First-principles data

the reaction Al(CH3)3I* → Al(CH3)2I* + CH3* on Mo(110)
functional: harmonic transition-state theory on optB88-vdW//rev-vdW-DF2
remark: the same calculation in rev-vdW-DF2 missed its lab check on barriers; an adsorbate has partly split; a pose with a barely broken bond is lower; a reactant or product has no intact minimum; further bonds break past the saddle
log10 k_fwd (s⁻¹) at 200 °C: 8.0
log10 k_fwd (s⁻¹) at 300 °C: 8.8
log10 k_fwd (s⁻¹) at 400 °C: 9.3

reaction Ru(C2H5)Cp(CO)2* + O* → Ru(CH3CH)Cp(CO)2* + OH* on Ru(10-11)
functional: harmonic transition-state theory on optB88-vdW//rev-vdW-DF2
remark: the same calculation in rev-vdW-DF2 missed its lab check on barriers
log10 of the forward rate constant in s⁻¹ at 200 °C, per site at unit coverages: -2.4
log10 of the forward rate constant in s⁻¹ at 300 °C, per site at unit coverages: 0.2
log10 of the forward rate constant in s⁻¹ at 400 °C, per site at unit coverages: 2.1
base-10 logarithm of the per-site reverse rate constant in s⁻¹ at 300 °C and unit coverages: -8.0